## rhombohedral bismuth(III) iodide [R-3]
rVV10 results
formation enthalpy: -0.4 eV atom⁻¹
expt.: formation enthalpy -150 kJ/mol (298 K)